Simulation summary

At the r2SCAN+D3(BJ) level, orthorhombic CdSnSSe (space group Amm2) (under 6 GPa) shows a theoretical band gap of 0.0 eV.